Simulation summary

## gaseous ZrClBr, name: bromochlorozirconium
ωB97X-D3(BJ) results
zero-point energy: 0.044 eV